Calculated properties

* β-Si3N4 [P63/m], Ir on Si's site, net spin 1 μB at charge 0 and 2 μB at charge -1: r2SCAN meta-GGA (remark: the spin is unsure; such values missed their lab check) emission width at 0 K (electron capture at charge 0) 0.50 eV, emission width at 0 K (hole capture at charge -1) 0.49 eV